Computed values

compound; case; theory; remark; magnetic moment within the NH's atomic spheres (at 73.3 fs) [μB]; magnetic moment within the NH's atomic spheres (at 87.17 fs) [μB]
amorphous Si2N2O with 1.7 NH2, 3.4 OH and 3.4 NH per nm²; recoil ejection of NH from the surface, NH launched as a whole with 10.66 eV along the outward normal, its N having 2 bonds to surface Si and lying 1.94 Å below the outermost atom, 1.18 nm² surface cell, T = 0 K, single trajectory; r²SCAN molecular dynamics; a learned potential made the glass; 1.27; 1.26